DFT results

Within transition-state theory on HSE06-D3(BJ)//r2SCAN+rVV10, the reaction O-HfCl3* + N2H4 → O-HfCl2(NHNH2)* + HCl (co-reactant's ligand exchange; following O-H* + HfCl4 → O-HfCl3* + HCl; the grafted Hf is bonded to one O and one OH of the surface) on hydroxylated (101) surface of α-cristobalite SiO₂, 4.9 OH nm⁻², all single silanols (periodic surface cell, 1.63 nm²) (remark: r2SCAN+rVV10 missed its lab check on barriers; the products lie above the transition state; the saddle may be that of another motion) is found to have a log10 r (r in s⁻¹ per free site), from the gas phase at 1 Torr and 300 °C of 0.6, a log10 r (r in s⁻¹ per free site), from the gas phase at 1 Torr and 400 °C of 0.7, a log10(k/s⁻¹) from the adsorbed state at 100 °C of -5.2, a log10(k/s⁻¹) from the adsorbed state at 200 °C of -1.2, a log10(k/s⁻¹) from the adsorbed state at 300 °C of 1.5 and a log10(k/s⁻¹) from the adsorbed state at 400 °C of 3.3. Within transition-state theory on HSE06-D3(BJ)//r2SCAN+rVV10, the etch step (*Si)2(*SiCl)SnCl + HCl(g) → (*Si)2SnCl2 + *SiHCl (HCl breaking the Sn-Si dimer bond; Sn in place of the reacting Si atom) on (2×1) Si(100) with one chlorine atom chemisorbed on each atom of the surface dimers (supercell cross-section 1.18 nm²) (remark: r2SCAN+rVV10 missed its lab check on barriers) is found to have a log₁₀ of the barrier-crossing rate (s⁻¹ per free site) from the gas phase at 25 °C and 1 Torr of -23.1, a log₁₀ of the barrier-crossing rate (s⁻¹ per free site) from the gas phase at 250 °C and 1 Torr of -12.0, a log₁₀ of the barrier-crossing rate (s⁻¹ per free site) from the gas phase at 600 °C and 1 Torr of -6.0, a log10(k/s⁻¹) for barrier crossing from the adsorbed state at 25 °C of -17.1 and a log10(k/s⁻¹) for barrier crossing from the adsorbed state at 250 °C of -4.8. Within transition-state theory on ωB97M-V//r2SCAN+rVV10 with a CCSD(T) cluster correction, the etch step (*Ge)2SiF2 + HF(g) → (*Ge)SiF3 + *GeH (HF breaking the Si-Ge back bond; once the site has reacted with 1 HF) on Si₀.₅Ge₀.₅(100)-(2×1) with one H per dimer atom (site with one Si atom initially bonded to two F (1.60, 1.60 Å) and two Ge (2.37, 2.37 Å), 1.22 nm² surface cell) (remark: r2SCAN+rVV10 missed its lab check on barriers; a lower path may exist; one random arrangement of the alloy) is found to have a log10 r (r in s⁻¹ per free site) from the gas phase at 1 Torr, 25 °C of -21.3, a log10 r (r in s⁻¹ per free site) from the gas phase at 1 Torr, 250 °C of -10.9, a log10 r (r in s⁻¹ per free site) from the gas phase at 1 Torr, 600 °C of -5.2, a log10(k/s⁻¹) from the adsorbed state at 25 °C of -15.6 and a log10(k/s⁻¹) from the adsorbed state at 250 °C of -3.7. Within transition-state theory on HSE06-D3(BJ)//r2SCAN+rVV10, the etch step (*N)2(*NH)Si(OH) + H2O(g) → (*N)2Si(OH)2···*NH2 (H2O adding across the Si-N back bond (to *NH), with a neighbouring group of the surface as the proton's relay) on β-Si₃N₄(0001) slab capped with 6.0 NH₂/nm² and 6.0 NH/nm² (supercell cross-section 1.50 nm²) (remark: r2SCAN+rVV10 missed its lab check on barriers) is found to have a log₁₀ of the barrier-crossing rate (s⁻¹ per free site) from the gas phase at 25 °C and 1 Torr of -26.5, a log₁₀ of the barrier-crossing rate (s⁻¹ per free site) from the gas phase at 250 °C and 1 Torr of -14.7, a log₁₀ of the barrier-crossing rate (s⁻¹ per free site) from the gas phase at 600 °C and 1 Torr of -8.3, a log10(k/s⁻¹) for barrier crossing from the adsorbed state at 25 °C of -24.6, a log10(k/s⁻¹) for barrier crossing from the adsorbed state at 250 °C of -9.4 and a log10(k/s⁻¹) for barrier crossing from the adsorbed state at 600 °C of -1.4. Within transition-state theory on rev-vdW-DF2//r2SCAN+rVV10, the reaction N-AlCl2* + N2H4 → N-AlCl(NHNH2)* + HCl (co-reactant's ligand exchange; following N-H* + AlCl3 → N-AlCl2* + HCl; the grafted Al is bonded to one N and two NH2 of the surface) on NH₂/H-terminated AlN(101̄0), with one NH₂ per surface Al and one H per surface N (periodic surface cell, 0.93 nm²) (remark: r2SCAN+rVV10 missed its lab check on barriers; a higher saddle may lie on the way; the products lie above the transition state) is found to have a log10 r (r in s⁻¹ per free site), from the gas phase at 1 Torr and 100 °C of -3.6, a log10 r (r in s⁻¹ per free site), from the gas phase at 1 Torr and 200 °C of -2.7, a log10 r (r in s⁻¹ per free site), from the gas phase at 1 Torr and 300 °C of -2.1, a log10 r (r in s⁻¹ per free site), from the gas phase at 1 Torr and 400 °C of -1.7, a log10(k/s⁻¹) from the adsorbed state at 100 °C of 0.1 and a log10(k/s⁻¹) from the adsorbed state at 200 °C of 2.5. The reaction SiH3(g) + H* → SiH4(g) (abstraction by a radical) at a surface C atom on (0001̄) face of 4H-SiC terminated by hydrogen (slab area 0.98 nm² per cell) was studied in transition-state theory on HSE06-D3(BJ)//r2SCAN+rVV10 with a ωB97M-V cluster correction (remark: r2SCAN+rVV10 missed its lab check on barriers), where its log10 of the barrier-crossing rate in s⁻¹ per vacant site from the gas phase at 1100 °C and 1 Torr equals 3.1, its log10 of the barrier-crossing rate in s⁻¹ per vacant site from the gas phase at 1350 °C and 1 Torr equals 3.5 and its log10 of the barrier-crossing rate in s⁻¹ per vacant site from the gas phase at 1600 °C and 1 Torr equals 3.8. The reaction SiH2Cl2(g) → SiHCl2* + H* (dissociative adsorption) at the two atoms of one dimer (bare Si and bare Si) on Si₀.₂₅Ge₀.₇₅ (001) surface, 2×1 reconstruction, no adsorbates (periodic surface cell, 2.51 nm²) was studied in transition-state theory on RPBE//r2SCAN+rVV10 (remark: r2SCAN+rVV10 missed its lab check on barriers; one random arrangement of the alloy), where its log10 r (r in s⁻¹ per free site), from the gas phase at 1 Torr and 300 °C equals -2.8, its log10 r (r in s⁻¹ per free site), from the gas phase at 1 Torr and 400 °C equals -2.2 and its log10 r (r in s⁻¹ per free site), from the gas phase at 1 Torr and 500 °C equals -1.7. Within transition-state theory on RPBE//r2SCAN+rVV10, the reaction SiH3CH3(g) → SiH2CH3* + H* (dissociative adsorption) at two bonded surface atoms (bare Ge and bare Ge) on otherwise hydrogen-terminated Ge(110) surface (periodic surface cell, 1.36 nm²) (remark: r2SCAN+rVV10 missed its lab check on barriers) is found to have a log10 r (r in s⁻¹ per free site), from the gas phase at 1 Torr and 300 °C of -7.7, a log10 r (r in s⁻¹ per free site), from the gas phase at 1 Torr and 400 °C of -6.3 and a log10 r (r in s⁻¹ per free site), from the gas phase at 1 Torr and 500 °C of -5.2.